DFT results

Within r2SCAN, the La-Ni-Ga-Al compound La2Ni4GaAl3 (space group P-4m2, no. 115) (on the lattice of La2Pt4GaAl3) is found to have a mean density of states in a window of roughly ±0.2 eV centred on EF of 0.926 states/eV per atom, a c11 of 96.85 GPa, a c12 of 42.16 GPa, a c13 of 50.10 GPa, a c33 of 63.92 GPa and a c44 of -78.63 GPa.

Within PBEsol, FeLi2GeSe4 (space group Pmn2_1, no. 31) is found to have a crystal density of 4.166 g/cm³, a mean nearest-neighbour (NN) spacing of 2.410 angstrom, an a of 7.822 angstrom, a unit-cell parameter b of 7.114 angstrom, a lattice parameter c of 6.565 angstrom and a ⟨dNN⟩ (Li site, 4-fold coordination) of 2.528 angstrom.